formula & space group & functional & remark & magnetic moment per atom [μ_B/atom] \\
\hline
Li3GdN2 & Ia-3 & DFT (r2SCAN) & - & 0.00 \\
AgCdZnTe3 & P-3m1 & r2SCAN+rVV10 & - & 0.00 \\
Co2TcO4(OH)3 & R-3 & r2SCAN+U+rVV10 & the magnetic order is undecided & 0.23 \\
LiTlAgInS4 & I-4 & r2SCAN+rVV10 & - & 0.00 \\
MnAl35ON35 & P3m1 & DFT (r2SCAN) & the magnetic order is undecided & 0.07 \\
Sc2O2Se & P-3m1 & DFT (r2SCAN) & - & 0.00 \\
potassium metavanadate (KVO3) & Pbcm & r2SCAN+U+rVV10 & - & 0.00 \\
Mg10Zn10W6ON24Te & P3 & DFT (r2SCAN) & - & 0.00 \\
Sc2GaAs & Cmcm & DFT (r2SCAN) & - & 0.00 \\
NbO(AsO4) & P4/n & DFT (r2SCAN) & - & 0.00 \\
Be3SiPS2Cl3 & Fmm2 & r2SCAN+rVV10 & - & 0.00 \\
CoRuAl2 & P4/mmm & DFT (r2SCAN) & - & 0.00 \\
NiPdF8 & C2 & r2SCAN+rVV10 & - & 0.00 \\
KSi18C18H12Br & P312 & DFT (r2SCAN) & - & 0.00 \\
MgBeSi2C3 & P6_3/mmc & DFT (r2SCAN) & - & 0.00 \\
PtTh2N2 & P-3m1 & r2SCAN+D4 & - & 0.00 \\
CaScS2 & R-3m & DFT (PBEsol) & - & 0.00 \\
Li3LaAs2 & P-3m1 & r2SCANh & - & 0.00 \\
Cs3Li2CuSeS2 & P21/m & rev-vdW-DF2 & - & 0.00 \\
Ba2TiNbO6 & Fm-3m & DFT (r2SCAN) & - & 0.00 \\
Pb3HfO8 & P-42_1m & DFT (r2SCAN) & - & 0.00 \\
Ga3SbO6F2 & P-31c & rev-vdW-DF2 & - & 0.00 \\
NiPtO2 & R-3m & DFT (r2SCAN) & - & 0.26 \\
NbWB & C2/m & DFT (r2SCAN) & - & 0.00 \\